Calculated properties

NbSiC2 (P3m1) (+2.4% biaxial strain in the (11-20) plane) was studied in PBE, where its volume equals 12.8 Å³/atom. Mg2PtO4 (magnesium platinum oxide) (Imma) (-2.25% uniaxial deformation along [001]) was studied in PET-MAD-S 1.6 (machine-learned potential), where its volume equals 11.0 Å³/atom. Within r2SCAN, a two-dimensional crystal of WSTe (biaxial in-plane strain ε = +1%) (remark: doubtful) is found to have an ionization potential of 4.37 eV. Within PBE, AlInGa4N6 (aluminum indium gallium nitride) (Cm) (+1.5% [100]/[010] shear strain) is found to have an electron effective mass of 0.16 m_e.